DFT results

* NbV2O6 (P-3m1, No. 164): PBE (remark: doubtful: the average over energy may be far from the value at the Fermi level itself, and can even change the other way) density of states within about 0.2 eV of the Fermi energy 0.572 states/eV per atom
* 3R-TaS2 (R3m), at 2 GPa: rev-vdW-DF2 density of states within about 0.2 eV of the Fermi energy 0.769 states/eV per atom, ⟨vF⟩ 2.710 10⁵ m/s
* Zr2TiSSe5 (Cm, No. 8), at 2 GPa: LDA density of states within about 0.2 eV of the Fermi energy 0.189 states/eV per atom
* β-CoGa, +1.6% uniaxial strain along [111], other dimensions held: PBEsol density of states within about 0.2 eV of the Fermi energy 0.628 states/eV per atom, ⟨vF⟩ 2.543 10⁵ m/s, strain energy Es 3.483 meV per atom, σ (uniaxial, tension positive) 5.310 GPa
* TiVO4 (Cmmm, No. 65), +2.4% biaxial strain in the (100) plane: LDA density of states within about 0.2 eV of the Fermi energy 0.523 states/eV per atom, spin polarization P close to the Fermi level 98.44 %, max. atomic spin moment ms 1.020 Bohr magnetons
* TaW4Ti3 (Cmmm): PBE density of states within about 0.2 eV of the Fermi energy 1.181 states/eV per atom
* TaNbN2 (P-6m2, No. 187): PBEsol+SOC (remark: doubtful) density of states within about 0.2 eV of the Fermi energy 0.074 states/eV per atom
* Ni3Cu3Sn2 (Amm2, No. 38), -1.2% biaxial strain in the (100) plane: PBE density of states within about 0.2 eV of the Fermi energy 0.547 states/eV per atom, strain energy Es 2.833 meV per atom, mean in-plane stress (negative in compression) -2.634 GPa